Simulation summary

B2AsP (I-42d, tetragonal) by DFT-r2SCAN → magnetic moment 0.00 μB per atom
RuAl2 (I4/mmm, tetragonal) by DFT-r2SCAN → volume 13.7 Å³ per atom
Th2AlH4 (I4/mcm, tetragonal) by DFT-r2SCAN → bulk modulus 101 GPa
AlGeO3 (P-31m, trigonal) by DFT-HSE06 → calculated least direct gap 4.99 eV
AgMn3Cl8 (C2/m, monoclinic) by r2SCAN+rVV10 → calculated band gap 0.00 eV
Ba2Ni5Si4 (C2/m, monoclinic) by DFT-r2SCAN → shear modulus 28 GPa, Young's modulus 73 GPa
Y3Au3Sb4 (I-43d, cubic) by r2SCAN+rVV10 → density 9.31 g/cm³, energy above competing phases -52 meV/atom, cohesive energy 4.50 eV/atom; vs experimental value: density = 9.35 g/cm³ (directly measured density)
Mg2OSe (Pmmn, orthorhombic) by DD-r2SCANH with spin-orbit coupling → calculated band gap 4.53 eV
Mg2Ga2S5 (P-3m1, trigonal) by vdW-DF3-opt2 → formation energy -1.09 eV per atom
PbSnTe2 (P4/mmm) by DFT-HSE06 → calculated least direct gap 0.28 eV
Fe2CoGa (F-43m, cubic) by DFT-r2SCAN → magnetic moment 1.60 μB per atom; vs experimental value: Fe2CoGa (L2_1, Fm-3m): saturation moment per atom = 1.27 μB
ordered Mg0.5Zn0.5Se (P-4m2, tetragonal) by DFT-HSE06 → calculated least direct gap 2.94 eV, calculated band gap with spin-orbit coupling 2.80 eV